Computed values

Calculations on orthorhombic osmium diboride (space group Pmmn) with PBE yield an elastic modulus C33 of 756 GPa, an elastic modulus C44 of 194 GPa and an elastic modulus C66 of 192 GPa. Calculations on skutterudite rhodium triarsenide with PBEsol yield an elastic modulus C33 of 246 GPa, an elastic modulus C44 of 74.2 GPa and an elastic modulus C66 of 74.2 GPa.